Computed values

Task: estimate the r²SCAN result for the Va_{Hf}-Va_{O} associate in monoclinic HfO₂ (O site with 3 Hf ligands, mean bond length 2.08 Å, net spin moment 2 μB when the charge is +2 and 1 μB when it is +1) (remark: one charge would lose its carrier to a band; the host also self-traps holes; from an extrapolated curve; such barriers missed their lab check, and real ones can be far lower).
Answer: classical hole capture barrier at charge +1 from the configuration coordinate diagram 0.27 eV and Eb (Marcus), hole capture, q = +1 0.28 eV

Task: estimate the r²SCAN result for interstitial Ni in alpha-Al2O3 (R-3c) (net spin 1 μB at charge -1 and 0 μB at charge -2) (remark: one charge is never the lowest (negative U); one vibration describes it poorly; such barriers missed their lab check, and real ones can be far lower).
Answer: classical e⁻ capture barrier (CCD curve crossing, q_initial = -1) 0.18 eV